C-type Y2O3, Ni on the Y site (Ni_{Y}), charge 0, spin 1/2, on the Y site with 6 O at a mean 2.28 Å, about Ci symmetry, nucleus: O with 3 Y at 2.20 to 2.25 Å and 1 Ni at 2.33 Å, 2.33 Å from the atom with the most spin, mean of 2 alike by r2SCAN on HSE06 geometries (remark: in a test radical the isotropic part was over 25% off the all-electron value) => ¹⁷O Fermi contact term -41.0 MHz, ¹⁷O anisotropic HFCC A_aniso (A∥ = A_iso + 2A_aniso) -13.9 MHz
ZrHfO4 (Pc), La-Ta pair (La_{Zr}–Ta_{Hf}), polar orthorhombic phase, Hf and Zr in alternate (001) planes, charge -1, spin 1/2, about C1 symmetry, nucleus: Hf with 7 O at 2.05 to 2.26 Å, 3.83 Å from the atom with the most spin by DD-PBE0 on HSE06 geometries => atomic spin population (Voronoi partitioning) 0.004 electrons
reaction Hf(CH3)2Cp2* → Hf(CH3)2(Cp)* + (Cp)* on Hf/N-terminated HfN(100) by harmonic transition-state theory on optB88-vdW//rev-vdW-DF2 (remark: the same calculation in rev-vdW-DF2 missed its lab check on barriers; an adsorbed state has a lower form, perhaps behind a barrier; the saddle is mainly another motion than the bond's breaking) => decadic logarithm of the forward rate coefficient in s⁻¹ at 200 °C 3.2, decadic logarithm of the forward rate coefficient in s⁻¹ at 300 °C 4.8, decadic logarithm of the forward rate coefficient in s⁻¹ at 400 °C 5.9
InAs (F-43m), tensile loading in the [221] direction, uniaxial stress state by RPBE (remark: the same calculation in r2SCAN missed its lab check) => ideal tensile strength σ_ideal at the first Cauchy stress maximum 7.40 GPa
bare anatase TiO2(001), etch step HF(g) → F (on 1 Ti) + H (on 1 O), with the surface's Ti-O parted (HF splitting its H-F bond, starting over Ti and O), 1.28 nm² cell by r2SCAN+rVV10 (remark: not checked against measurements; the surface is metastable, as it has a lower form) => reaction energy ΔE_r from the isolated reactants to the product -2.65 eV
In-Zn-O in the amorphous phase (In:Zn at. ratio 1:5), O atom (bonded to 1 In and 3 Zn; 3.09 Å from the defect) at interstitial H (charge -1; as H on metal; nearest metals Zn at 1.6 Å, Zn at 1.9 Å, Zn at 2.1 Å, Zn at 3.0 Å and Zn at 3.1 Å) by HSE06 on r2SCAN geometries (remark: such values missed their lab check; a learned potential made the glass; usually not the lowest form at this charge) => nuclear quadrupole coupling constant C_Q of ¹⁷O -2.93 MHz
beta-Si3N4 (P63/m), Tc on Si's site, charge -2, spin 1/2, about C1 symmetry, nucleus: Si with 4 N at 1.65 to 1.78 Å, 2.6 Å from the atom with the most spin by r2SCAN on HSE06 geometries (remark: the isotropic part lacks core polarization) => A_iso(²⁹Si) -5.85 MHz, anisotropic ²⁹Si hyperfine constant b (A∥ = a + 2b) -1.15 MHz
polar orthorhombic HfO2 (Pca21), C-Ti pair (C_{O}–Ti_{Hf}), charge state +1, total spin 1/2, O site with CN = 3 (avg. O–Hf 2.10 Å), point group ≈ C1 by PBEsol on HSE06 geometries (remark: this charge is never the stable one; the electron may be partly the host's own) => net spin magnetization summed over all C sites 0.54 electrons, net spin magnetization summed over all Hf sites 0.04 electrons, net spin magnetization summed over all O sites 0.24 electrons, net spin magnetization summed over all Ti sites 0.17 electrons
IrTa (Pmma) by PBEsol (remark: not checked against measurements; the lattice has imaginary phonons at 295 K in one or more functionals) => S_F, summed over both spins 35.4 Å⁻², average Fermi velocity 5.33 ×10⁵ m/s, N(E_F) 0.717 states/(eV atom)
non-crystalline In–Ga–Zn oxide with [In]:[Ga]:[Zn] = 1:4:1, O atom (neighbours Ga at 1.86 Å (which has 5 O), Ga at 1.86 Å (3 O); 3.15 Å from the defect) at an O vacancy (charge 0; the missing O was bonded to 3 Ga; nearest metals Ga at 1.5 Å, Ga at 1.7 Å, Ga at 2.5 Å, Ga at 3.3 Å and Ga at 3.5 Å), 1 eV smearing, energy calibration from the experimental ZnO peak position by LAK with a full core hole on r2SCAN geometries (remark: not checked against measurements; a learned potential made the glass) => maximum cross-section σ_max of the 1st of 5 O K-edge absorption peaks 1.16 Mb, σ_peak (O K-edge, 2nd of 5 peaks) 0.77 Mb, maximum cross-section of the 3rd of 5 peaks in the O K-edge absorption spectrum 0.57 Mb, absolute height of the 4th of 5 oxygen K-edge XAS peaks 0.42 Mb, absolute height of the 5th of 5 oxygen K-edge XAS peaks 0.39 Mb
NiSi2 (Fm-3m), Pd on the Ni site (Pd_{Ni}), rich limits from the elemental reference phases or the onset of spontaneous vacancy formation, neglecting secondary compound phases by RPBE on r2SCAN geometries (remark: not checked against measurements) => dissolution energy of Pd from bulk Pd (Ni-rich) 0.65 eV, dissolution energy of Pd from bulk Pd (Si-rich) -0.29 eV
the aqueous cleavage of the Si-O bond of Si(CH2OH)(OH)2-OSiH3 (a cluster model of a low-k film or a silane's monolayer) by OH⁻, 3 further explicit waters, etchant at 1 mol/L, associative path by PBE0-D3(BJ)/SMD//B3LYP-D4 (remark: this method missed its lab check) => free energy of the pre-reaction complex with respect to the isolated reactants at 25 °C -21.2 kJ/mol, relative Gibbs energy of TS1 (Si-O bond forming and H transfer, 25 °C, separated reactants taken as zero) 31.4 kJ/mol, ΔG of the adduct intermediate with respect to the separate reactants at 25 °C 3.6 kJ/mol, relative free energy of TS2 at 25 °C (Si-O cleavage, separated reactants taken as zero) 24.0 kJ/mol, Gibbs free energy of the product complex relative to the separated reactants at 25 °C -17.0 kJ/mol
Ta5N6 (P63/mcm), interstitial Zn by RPBE on r2SCAN geometries (remark: not checked against measurements) => heat of solution of Zn from bulk zinc 2.79 eV
clean 4H-SiC(11-20) surface, surface Si atom (bonded to 3 C, and to C of the adsorbate; 0.1 Å below the adsorbate-free surface's top heavy atom) beside intact adsorbed acetylacetone (enol), adsorbate coverage of 0.93 per nm² by PBEsol ΔSCF on r2SCAN+rVV10 geometries (remark: at best metastable, as a reacted form is lower) => E_B(Si 2p3/2) (adsorbate-free surface E_vac = 0, calibrated to one experimental line) 105.20 eV, binding energy offset of the silicon 2p3/2 photoemission peak from the substrate's own peak -0.37 eV
Ru(0001) surface with a 1/4 ML p(2×2) oxygen adlayer in hcp hollow sites, C atom (bonded to 3 H and C) of intact adsorbed BuPO3H2, adsorbate coverage of 0.57 per nm² by PBEsol ΔSCF on r2SCAN+rVV10 geometries (remark: its lab check passed, but had no case like this) => C 1s core-level binding energy relative to E_F (calibrated against one experimental peak) 284.06 eV
WC (P-6m2), WC structure, sheared on the (11-20) plane in the [0001] direction, all other stresses zero by r2SCAN => elastic strain energy per atom at a shear strain of 21% 370.1 meV per atom, elastic strain energy per atom at a shear strain of 24.5% 466.3 meV per atom, elastic strain energy per atom at a shear strain of 28% 558.1 meV per atom
2H-WSe2, N-Nb pair (N_{Se}–Nb_{W}), 2H polytype, at the measured lattice, charge -1, Cs symmetry, local vibrational mode: the 3rd highest of 3 by r2SCAN => harmonic frequency 562 cm^-1, harmonic wavenumber after ¹⁴N → ¹⁵N isotopic substitution at the defect N atom 544 cm^-1
4H-SiC (P63mc) doped with 3.8×10²⁰ cm⁻³ Al (0.781% of the C sublattice), periodically repeated neutral dopants, k site coordinated by 4 Si, r2SCAN lattice constants of the pristine host, site symmetry 3m, no SOC by LAK on r2SCAN geometries (remark: not checked against measurements; another form is close in energy, and other methods may prefer it) => CBM weight on Al 0.6 %, conduction band edge spin splitting (minority minus majority) 0.008 eV
amorphous InGaZnO4 cooled from the melt at 3 K/ps, O atom (bonded to 3 In and 1 Ga at 1.96 to 2.26 Å), melt-quench model no. 6, without defects by LAK on r2SCAN geometries (remark: such values missed their lab check; a learned potential made the glass) => nuclear quadrupole coupling constant C_Q of ¹⁷O 3.43 MHz
Ga-Zn-O in the amorphous phase (Ga:Zn at. ratio 1:2), Ga atom (bonded to 4 O at 1.83 to 1.87 Å), melt-quench model no. 6, without defects by r2SCAN with semicore states (remark: such values missed their lab check; a learned potential made the glass) => nuclear quadrupole coupling constant C_Q of ⁷¹Ga 16.7 MHz
cubic Sc2O3, diffusion of the In_{Sc}-V_{Sc} complex, path: the lowest for long-range travel, charge -3 by PBEsol (remark: a rival form or path lies close; not checked against measurements) => volume of migration, defined as +∂E_m/∂p -0.2 Å3, strain derivative of the migration barrier for biaxial strain in the (001) plane (tensile positive), minimum over orientations -64 meV/%, biaxial strain sensitivity of the activation energy for migration, (001) plane, tension positive, signed maximum over orientations 75 meV/%, minimum strain derivative of the migration barrier over orientations, uniaxial stress along [110] (tensile strain positive) -55 meV/%, max. dE_m/dε over orientations (uniaxial stress ∥ [110], tensile ε > 0) 93 meV/%
zinc-blende GaAs (F-43m), Ga on As's site next to interstitial H, charge 0, spin 1/2, about Cs symmetry, nucleus: As with 4 Ga at 2.44 to 2.46 Å, 4.11 Å from the atom with the most spin, mean of 2 alike by PBEsol on HSE06 geometries => eQV_zz/h at the ⁷⁵As nucleus 11.3 MHz, atomic spin population (Voronoi partitioning) 0.037 electrons
Si dangling bond with N_2O back-bonds and its Si swapped for P, in the interface region of Si2N2O on a Si(001) substrate, 3.5 Å deep in a-Si2N2O, measured from interface 1 by HISS (remark: one site in one model; not checked against measurements) => passivation reaction energy (negative if exothermic) exchanging atoms with black P and Si (Fermi level at mid-gap of Si) 0.15 eV
zinc blende InP, Si-vacancy pair (Si_{In}–V_{P}), energetically preferred configuration in each charge state by HSE06 => ΔE_form at ε_vol = -1.5% (hydrostatic), q = +1, E_F at VBM -153 meV, change in defect formation energy at -2% biaxial strain in the (001) plane, most favorable orientation, charge state +1, Fermi level at the VBM -230 meV, strain-induced shift in formation energy for the lowest-energy defect orientation, uniaxial stress along [110], -1% strain, q = +1, E_F = E_VBM -84 meV, strain-induced shift in formation energy for the lowest-energy defect orientation, uniaxial stress along [110], +1% strain, q = +1, E_F = E_VBM 23 meV
surface reaction HCOOH_ads → HCOO_ads + H_ads on Ir(111) with 7.8 × 10¹⁴ cm⁻² of preadsorbed CO, simulation cell of 1.03 nm² in the surface plane by harmonic transition-state theory on r2SCAN+rVV10//rev-vdW-DF2 (remark: the same calculation in rev-vdW-DF2 missed its lab check on clean surfaces' barriers; the layer rearranges into a higher form than its reference, and a lower one may exist; any barrier to entering the layer is left out) => log10 of the unblocked reaction probability per gas-surface encounter at 300 °C (no blocking by the layer) -0.7
wurtzite AlN (P63mc), Au on Al's site, charge +1, spin 3/2, about C3v symmetry, nucleus: Al with 4 N at 1.88 to 1.89 Å, 3.14 Å from the atom with the most spin, mean of 3 alike by HSE06 (remark: the isotropic part lacks core polarization) => ²⁷Al principal hyperfine constant A_ii (smallest in magnitude) -2.18 MHz, aluminum-27 A-tensor principal value ranked second by magnitude -3.26 MHz, aluminum-27 A-tensor principal value with the largest magnitude -3.70 MHz
Ga-Zn-O in the amorphous phase (Ga:Zn at. ratio 1:1), Zn atom (bonded to 4 O; 2.92 Å from the defect) at an O vacancy holding one H (charge +1; as H on metal; the missing O was bonded to 2 Ga and 1 Zn; nearest metals Ga at 1.8 Å, Zn at 2.1 Å, Ga at 2.8 Å, Zn at 2.9 Å and Ga at 3.2 Å) by r2SCAN (remark: such values missed their lab check; a learned potential made the glass) => ⁶⁷Zn quadrupolar coupling constant C_Q -14.9 MHz, EFG tensor asymmetry 0.71
diamond cubic Si (Fd-3m), substitutional S (S_{Si}), charge state q = 0 by r2SCAN (remark: rough, as its electronic state depends on the k-points) => minimum sulfur–silicon separation r_min 2.39 angstrom, interatomic distance r between S and its 2nd–4th closest Si atoms 2.49 angstrom
surface reaction CH3CH(CH3)OH_ads → CH3CH(CH2)OH_ads + H_ads on Mo(110) with 10.7 × 10¹⁴ cm⁻² of preadsorbed CO, simulation cell of 1.12 nm² in the surface plane by rev-vdW-DF2 (remark: this method missed its lab check on clean surfaces' barriers; it binds differently on the clean surface) => TS energy shift, covered minus clean surface, gas-referenced 1.07 eV
a-SiO2 with a free-OH surface coverage of 1.4 groups/nm², etch step (*O)3Si(OH) + HF(g) + NH3(g) → (*O)2SiF(OH) + *OH + NH3(g) (HF breaking the Si-O back bond, with NH3 as the proton's relay), reaction site: Si, initial bonds to O: 1.62, 1.63, 1.65 and 1.66 Å, bond broken: 1.66 Å, cell area: 1.45 nm² by HSE06-D3(BJ)//r2SCAN+rVV10 (remark: not checked against measurements; one patch of a glass that a learned potential made; one site of one small amorphous model; the surface is metastable, as it has a lower form) => combined adsorption energy E_ads of both molecules in the pre-reaction complex (negative if favourable) -1.44 eV, reaction energy from separated reactants to adsorbed products -2.76 eV
C grain-boundary diffusion in fcc Au along the Σ5 (310)[001] symmetric tilt boundary by PBEsol (remark: the same calculation in r2SCAN missed its lab check) => activation enthalpy of diffusion in the [001] direction, including any defect formation enthalpy 0.47 eV, activation enthalpy of diffusion in the [1-30] direction, including any defect formation enthalpy 0.62 eV, activation energy in the easiest direction minus the bulk value -0.05 eV, activation energy of the triple product sδD_gb minus that of bulk diffusion (easiest direction) -1.07 eV
reaction NiCp(NO)* → Ni(cyclo[CCHCHCHCH])(NO)* + H* on Ni-terminated δ-Ni2Si(100) (axes b < a < c) precovered with 13.4 Si per nm², simulation cell of 1.05 nm² in the surface plane by harmonic transition-state theory on RPBE//rev-vdW-DF2 (remark: the surface itself rearranges; may be too fast, as any rise to the separated fragments isn't counted) => log10 of the reactive sticking probability at 300 °C -10.2